Computed values

| Compound | Symmetry | Theory | Heat of formation [eV per atom] |
|---|---|---|---|
| CoF<sub>6</sub>Th | R-3, rhombohedral | r2SCAN+U | -3.6 |
| RbMoCl6 | Cm | r2SCAN+U+rVV10 | -1.3 |
| Cs<sub>2</sub>NpTe<sub>3</sub> | Cmcm, orthorhombic | r2SCAN+rVV10 | -1.2 |
| FeV<sub>10</sub> | C2/m, monoclinic | DFT (r2SCAN) | 0.0 |
| C<sub>4</sub>HN<sub>5</sub> | P2<sub>1</sub>/c, monoclinic | r2SCAN+rVV10 | 0.4 |
| Ag<sub>3</sub>F<sub>12</sub>KLi<sub>4</sub> | Im-3, cubic | DFT (r2SCAN) | -2.2 |
| Fe<sub>4</sub>Ni<sub>4</sub>Rh<sub>5</sub> | I4/m, tetragonal | DFT (r2SCAN) | -0.1 |
| AuNdSb<sub>2</sub> | P4/nmm, tetragonal | r2SCAN+rVV10 | -0.8 |
| MgScNb2N4 | P2/m | DFT (r2SCAN) | -1.5 |
| Co<sub>7</sub>Fe | P4/mmm, tetragonal | DFT (r2SCAN) | -0.1 |
| Al<sub>2</sub>O<sub>11</sub>Se<sub>4</sub> | Pc, monoclinic | DFT (r2SCAN) | -1.5 |
| ZrPd6Pt5 | Immm | DFT (r2SCAN) | -0.4 |